- PbZrO3 (Amm2): DFT (PBE) maximum first-shell Pb–neighbour separation r_max 2.665 Å